Simulation summary

| compound | symmetry | case | theory | remark | work function [eV] |
|---|---|---|---|---|---|
| monoclinic ordered In2S1.5Se1.5 | Pm, #6 | 2D sheet, 2-layer-thick film | rVV10 | doubtful | 4.94 |
| Rh2Ni3 | - | (0001) slab, approx. thickness: 10 Å, orientation: {111} (parent cubic basis) | LDA | doubtful | 5.42 |
| monoclinic NbMo4SSe9 | Cm, #8 | 2D sheet, 2-layer-thick film | rVV10 | doubtful | 5.57 |
| NiAs-type cobalt monoantimonide | - | (11-20) surface plane, t_film = 9.6 Å | HSE06 | - | 5.00 |
| tetragonal ScNiC2 | P4/nmm, #129 | (100) surface plane, t_film = 8.3 Å | PBEsol | - | 3.80 |
| NbRh3 | Pm-3m | (311) surface, 3.5 Å film | PBEsol | - | 4.50 |
| Fe3SnGe | - | (10-11) slab, thickness ≈ 8 Å, indices referred to the ordered cell | PBEsol | - | 4.59 |
| tetragonal Zr2FeSi2 | P4/mbm, #127 | (100) surface plane, t_film = 12.3 Å | PBEsol | - | 3.79 |
| orthorhombic BaMgAuGa2 | Imm2, #44 | (100) surface plane, t_film = 6.7 Å | r²SCAN+SOC | - | 3.17 |
| monoclinic chromium diphosphide (CrP2) | C2/m, #12 | (100) surface plane, t_film = 10.6 Å | r²SCAN | - | 4.68 |
| RhCu5 | - | (010) slab, thickness ~7 Å, Pt replacing the outermost Cu atoms | HSE06 | - | 5.56 |
| TiZn3 | P63/mmc | (0001) surface, 6.4 Å film | HSE06 | - | 4.12 |
| tetragonal Y2RhSi2 | P4/mbm, #127 | (100) surface plane, t_film = 9.7 Å | PBEsol | - | 3.41 |
| orthorhombic ScTi3 | Pmmn, #59 | (001) surface plane, t_film = 10.4 Å | HISS | - | 3.35 |
| hexagonal ordered Hf0.5Zr0.5Pd2In | P-6m2, #187 | (11-20) surface plane, t_film = 8.9 Å | HSE06 | - | 4.27 |
| tetragonal TiAlN | I-4m2, #119 | (100) surface plane, t_film = 4.2 Å | PBEsol | - | 3.38 |
| CoNi2InSb | P-6m2 | (11-20) surface, 6.2 Å film | r²SCAN+rVV10 | - | 4.57 |
| TiTaNbRu3 | P4mm | (110) surface, 8.6 Å film | HSE03 | - | 4.70 |
| V2MoPd | - | (110) slab, ca. 11 Å thick | PBEsol | - | 4.67 |
| tetragonal Sc2ZrIn | I4/mmm, #139 | (100) surface plane, t_film = 8.8 Å | HSE06 | - | 3.43 |
| orthorhombic TiV5 | Cmmm, #65 | (100) surface plane, t_film = 10.8 Å | r²SCAN | - | 4.79 |
| monoclinic LaPdCuSn2 | P21/m, #11 | (010) surface plane, t_film = 8.9 Å | r²SCAN+SOC | - | 4.08 |
| orthorhombic TiGe | Cmcm, #63 | (001) surface plane, t_film = 9.2 Å | r²SCAN+SOC | - | 3.97 |
| tetragonal Ta2MoO6 | P42/mnm, #136 | (001) surface plane, t_film = 12.8 Å | SCAN+rVV10 | - | 3.87 |
| orthorhombic ZrInSb2 | Amm2, #38 | (010) surface plane, t_film = 5.9 Å | PBEsol | - | 4.25 |
| hexagonal Zr3FeAl3Si2 | P-62m, #189 | (10-10) surface plane, t_film = 11.4 Å | PBEsol | - | 3.64 |
| trigonal Mn2ZnO6 | P-31m, #162 | (10-11) surface plane, t_film = 11.9 Å | PBEsol | - | 6.41 |
| Ta2CN | Cmc21 | (110) surface, 4.1 Å film | r²SCAN | - | 3.04 |
| PdNi4 | - | (110) film, about 8 Å thick ({210} on the underlying cubic axes), with Pt for the outermost Ni | r²SCAN | - | 4.95 |
| hexagonal BaCu2Al | P63/mmc, #194 | (10-10) surface plane, t_film = 3.7 Å | r²SCAN | doubtful | 3.57 |
| tetragonal SrPd2ZnAl | I-4m2, #119 | (100) surface plane, t_film = 8.3 Å | HSE06 | - | 3.72 |
| HgAsP | R3m | (11-20) surface, 3.5 Å film | v2-sregTM | - | 4.41 |